Computed values

Formula  Space group  System  Method  Incompressibility [GPa]
Zr2TcFe3  P6_3/mmc, no. 194  -  r²SCAN  159
cubic perovskite BaNbO3  Pm-3m, no. 221  -  r²SCAN  185
ScInGaAlO6  Pna21  no spin  r²SCAN  170
RuB4  Pmmn, no. 59  -  r²SCAN+rVV10  285
NdMnSi2  Cmcm  -  r²SCAN+rVV10  88
ZnHfCl6  P-31c  -  r²SCAN+rVV10  18
Sm2O2Se  P-3m1  -  r²SCAN+rVV10  117
FeCo5Ga2  I4/mmm, no. 139  -  r²SCAN+rVV10  186
YPd3Al2  Imma  -  r²SCAN+rVV10  131
VPd6Cd  P4/mmm, no. 123  -  r²SCAN  167
Mg4Al3Ru(HPO4)4(PO4)4·8H2O  P1  -  r²SCAN  45
Bi2SbTe  R-3m, no. 166  -  r²SCAN  54